First-principles data

PbPd2Er2 [P4/mbm] was studied in r2SCAN meta-GGA, where its nearest neighbours (Pd–Pd) equals 2.77 Å, its nearest neighbours (Er–Pd) equals 2.86 Å and its nearest neighbours (Pd–Pb) equals 3.08 Å.

CoNi2As4 [C2/m] was studied in r2SCAN meta-GGA, where its mean Bader basin volume (Co) equals 10.7 Å³, its mean Bader basin volume (Ni) equals 11.3 Å³ and its mean Bader basin volume (As) equals 17.6 Å³.